Calculated properties

Q: What does r2SCAN+U, by a search for non-collinear orders give for CuFeO2 (cuprous ferrite) [P3m1]?
A: The total magnetic moment allowing for noncollinear order is 0.00 μB per formula unit.

Q: What does r2SCAN+rVV10, by a search for non-collinear orders give for CuFe2GeC2O4F12 [C2/c]?
A: The total magnetic moment allowing for noncollinear order is 4.09 μB per formula unit.

Task: estimate the r2SCAN, by a search for non-collinear orders result for Al13In6Sc2Mn3O36 [Cm].
Answer: total magnetic moment allowing for noncollinear order 0.71 μB per formula unit

Q: What does r2SCAN+U, by a search for non-collinear orders give for Tc4MoW3Cu8O24 [R-3]?
A: The total magnetic moment allowing for noncollinear order is 0.00 μB per formula unit.

Task: estimate the r2SCAN+U+rVV10, by a search for non-collinear orders result for MnFe2O4 (manganese ferrite) [P3m1].
Answer: total magnetic moment allowing for noncollinear order 0.00 μB per formula unit

Q: What does r2SCAN+U, by a search for non-collinear orders give for RhFe3O6 [Pna21]?
A: The total magnetic moment allowing for noncollinear order is 1.51 μB per formula unit.

Q: What does r2SCAN+rVV10, by a search for non-collinear orders give for TiVTe2 [P63/mmc]?
A: The total magnetic moment allowing for noncollinear order is 0.00 μB per formula unit.

Task: estimate the r2SCAN, by a search for non-collinear orders result for GaFe3Zn7Ag7O3F27 [P3].
Answer: total magnetic moment allowing for noncollinear order 0.00 μB per formula unit

Task: estimate the r2SCAN+U, by a search for non-collinear orders result for V2TiO4 [P-3m1].
Answer: total magnetic moment allowing for noncollinear order 0.00 μB per formula unit

Q: What does r2SCAN+U, by a search for non-collinear orders give for Fe2O3 (ferric oxide) [C2/m]?
A: The total magnetic moment allowing for noncollinear order is 1.44 μB per formula unit.

Q: What does LDA, by a search for non-collinear orders give for GaBe2Ni4Mn [P4/mmm]?
A: The total magnetic moment allowing for noncollinear order is 0.00 μB per formula unit.

Task: estimate the r2SCAN+rVV10, by a search for non-collinear orders result for Ba2Hg6ScCr3Os4O24 [R-3].
Answer: total magnetic moment allowing for noncollinear order 3.68 μB per formula unit

Q: What does r2SCAN, by a search for non-collinear orders give for RhMn3H [P-4m2]?
A: The total magnetic moment allowing for noncollinear order is 0.00 μB per formula unit.

Task: estimate the r2SCAN+U, by a search for non-collinear orders result for CuSrO2 [P6/mmm].
Answer: total magnetic moment allowing for noncollinear order 0.00 μB per formula unit

Task: estimate the r2SCAN, by a search for non-collinear orders result for Na9Li4Fe3Zr3Ti5O27 [P3].
Answer: total magnetic moment allowing for noncollinear order 0.00 μB per formula unit

Task: estimate the r2SCAN+U+rVV10, by a search for non-collinear orders result for Sc2FeCuO5 [P-6m2].
Answer: total magnetic moment allowing for noncollinear order 0.00 μB per formula unit

Task: estimate the r2SCAN+U, by a search for non-collinear orders result for FeMnBiSrO6 [R3].
Answer: total magnetic moment allowing for noncollinear order 8.00 μB per formula unit

Q: What does r2SCAN+U, by a search for non-collinear orders give for Fe3AsO6 [Cm]?
A: The total magnetic moment allowing for noncollinear order is 0.00 μB per formula unit.

Q: What does r2SCAN+U, by a search for non-collinear orders give for Cu3Nb2O8 [P-1]?
A: The total magnetic moment allowing for noncollinear order is 0.00 μB per formula unit.

Q: What does r2SCAN, by a search for non-collinear orders give for VFeO3 [C2/m]?
A: The total magnetic moment allowing for noncollinear order is 3.00 μB per formula unit.

Q: What does r2SCAN+U, by a search for non-collinear orders give for Fe3Mg8Cu9Sb4O27 [P321]?
A: The total magnetic moment allowing for noncollinear order is 0.00 μB per formula unit.

Q: What does r2SCAN, by a search for non-collinear orders give for Rb2TiIr3O12 [R-3m]?
A: The total magnetic moment allowing for noncollinear order is 0.00 μB per formula unit.

Task: estimate the r2SCAN+U, by a search for non-collinear orders result for Fe2MoO6 [R3m].
Answer: total magnetic moment allowing for noncollinear order 0.00 μB per formula unit

Task: estimate the r2SCAN+U, by a search for non-collinear orders result for WTlO3 [I41/a].
Answer: total magnetic moment allowing for noncollinear order 0.87 μB per formula unit